{"formula": "bare α-quartz SiO2(0001), closed by siloxane bridges", "case": "band of the antisymmetric C-H stretch of CH3 bonded to N (the lower in wavenumber of 2 such; 2 modes per cell) at the reacting site after the step SiMe3(NMe2) → SiMe3* + NMe2*, 1.4 nm² cell", "xc": "PBEsol", "remark": "the product may have lower forms", "average interatomic distance in the bonds that stretch [Å]": 1.108}
{"formula": "adsorbed C atom on O-precovered Ir(111), O precoverage 5.8 × 10¹⁴ cm⁻²", "case": "slab cell with a surface area of 1.03 nm²", "xc": "RPBE//rev-vdW-DF2", "remark": "the same calculation in rev-vdW-DF2 missed its lab check on clean surfaces", "formation energy with CH4(g) and H2(g) as reference states [eV]": 2.28, "shift in adsorption energy vs. the clean surface (positive if weaker) [eV]": 0.54}